Computed values

At the derived from DFT (r²SCAN) level, F24H12KO2V3 (R-3, No. 148) (start: r²SCAN) shows a band gap of the r2SCAN starting point for G0W0 of 3.71 eV.
According to derived from DFT (r²SCAN), potassium peroxydicarbonate (P21212, No. 18) has a band gap of the r2SCAN starting point for G0W0 of 5.17 eV.
At the derived from DFT (r²SCAN) level, GeO6Ti2 (Ibam, No. 72) shows a band gap of the r2SCAN starting point for G0W0 of 4.43 eV.
According to derived from DFT (r²SCAN), the mercury cadmium fluoride Hg2CdF6 (Cmce, No. 64) has a band gap of the r2SCAN starting point for G0W0 of 2.04 eV.